Calculations on ordered In₀.₅Ga₀.₂₅Al₀.₂₅Sb (P3m1) (-2.4% equibiaxial strain in (112̄0)) with TPSS yield a density of states N(E) averaged over approximately E_F ± 0.2 eV of 0.023 states/eV per atom.
With revTPSS, we obtain for D0a NbNi₃ a density of states N(E) averaged over approximately E_F ± 0.2 eV of 0.654 states/eV per atom.
With PBE, we obtain for VNbN₂ (P6̄m2) (remark: doubtful) a density of states N(E) averaged over approximately E_F ± 0.2 eV of 0.149 states/eV per atom.
Calculations on HfTiSi2 (Pmc21) (+0.75% biaxial strain in the (001) plane) with PBE yield a density of states N(E) averaged over approximately E_F ± 0.2 eV of 0.281 states/eV per atom, an energy difference ΔE with respect to the unstrained lattice of 1.432 meV/atom and an average of the two in-plane principal stresses (tension taken as positive) of 1.994 GPa.
Calculations on Hf2N (P42/mnm) (-1.2% biaxial strain in the (110) plane) with PBEsol yield a density of states N(E) averaged over approximately E_F ± 0.2 eV of 0.411 states/eV per atom, an energy difference ΔE with respect to the unstrained lattice of 6.428 meV/atom and an average of the two in-plane principal stresses (tension taken as positive) of -5.781 GPa.
With WC, we obtain for GaAlAsP3 (P3m1) a density of states N(E) averaged over approximately E_F ± 0.2 eV of 0.167 states/eV per atom.
Calculations on NaAg₂ (Fd3̄m) with r2SCAN yield a density of states N(E) averaged over approximately E_F ± 0.2 eV of 0.274 states/eV per atom.
With PBE, we obtain for L11 PtPd (R3̄m) a density of states N(E) averaged over approximately E_F ± 0.2 eV of 1.944 states/eV per atom and an average band velocity magnitude at E_F of 3.279 10⁵ m/s.
With LDA, we obtain for RuNiCu (Fmm2) a density of states N(E) averaged over approximately E_F ± 0.2 eV of 1.462 states/eV per atom and an average band velocity magnitude at E_F of 2.491 10⁵ m/s.
With LDA, we obtain for TiSb (F-43m) a density of states N(E) averaged over approximately E_F ± 0.2 eV of 1.633 states/eV per atom and an average band velocity magnitude at E_F of 1.843 10⁵ m/s.
Calculations on TiN (constrained to the ZrN lattice) with LDA yield a density of states N(E) averaged over approximately E_F ± 0.2 eV of 0.558 states/eV per atom and an average band velocity magnitude at E_F of 5.689 10⁵ m/s.
With PBE, we obtain for YFe2B2 (I4/mmm) (-1.5% biaxial strain in the (100) plane) a density of states N(E) averaged over approximately E_F ± 0.2 eV of 0.731 states/eV per atom, a spin polarization near the Fermi level of -43.64 %, a highest spin moment of any atom of 0.711 μB, an energy difference ΔE with respect to the unstrained lattice of 4.830 meV/atom and an average of the two in-plane principal stresses (tension taken as positive) of -4.219 GPa.
Calculations on face-centered cubic Ta with PBE yield a density of states N(E) averaged over approximately E_F ± 0.2 eV of 1.229 states/eV per atom and an average band velocity magnitude at E_F of 5.521 10⁵ m/s.
With PBEsol, we obtain for Co3Al4 (Cm) a density of states N(E) averaged over approximately E_F ± 0.2 eV of 0.632 states/eV per atom.
Calculations on RuCo (R3̄m) with PBEsol (remark: not the ground state) yield a density of states N(E) averaged over approximately E_F ± 0.2 eV of 1.394 states/eV per atom and an average band velocity magnitude at E_F of 4.039 10⁵ m/s.
With PBE+SOC, we obtain for a nanosheet of TiMo₃Se₄Te₄ (constrained to the Hf₃TiSe₄Te₄ lattice) a density of states N(E) averaged over approximately E_F ± 0.2 eV of 0.626 states/eV per atom.